Simulation summary

Crystal & Space group & Method & Result \\
\hline
Ba5P2OS & Cmc21 & r2SCAN+rVV10 & elastic constant (C11) 76.3 GPa; elastic constant (C12) 31.5 GPa; elastic constant (C13) 27.6 GPa; elastic constant (C22) 46.2 GPa; elastic constant (C23) 28.8 GPa; elastic constant (C33) 37.7 GPa \\
orthorhombic B2Hf2Zn & Cmmm & r2SCAN & bulk modulus 172 GPa \\